[rev-vdW-DF2] NH2* on Rh(100), 1.16 nm² cell: mean energy of formation per adsorbate from NH3(g) and H2(g) at 0.9 per nm² = -0.82 eV, mean energy of formation per adsorbate from NH3(g) and H2(g) at 3.4 per nm² = -0.77 eV, mean energy of formation per adsorbate from NH3(g) and H2(g) at 5.2 per nm² = -0.73 eV, mean energy of formation per adsorbate from NH3(g) and H2(g) at 6.9 per nm² = -0.69 eV, mean energy of formation per adsorbate from NH3(g) and H2(g) at 8.6 per nm² = -0.51 eV, mean energy of formation per adsorbate from NH3(g) and H2(g) at 10.3 per nm² = -0.35 eV
[RPBE//rev-vdW-DF2] Cp-covered Ni2Al3(10-11) surface terminated by Al, 1.93 nm² cell (remark: not checked against measurements): mean energy of formation per adsorbate from CH4(g) and H2(g) at 3.6 per nm² = 6.58 eV, mean energy of formation per adsorbate from CH4(g) and H2(g) at 4.1 per nm² = 6.77 eV, mean energy of formation per adsorbate from CH4(g) and H2(g) at 5.2 per nm² = 7.30 eV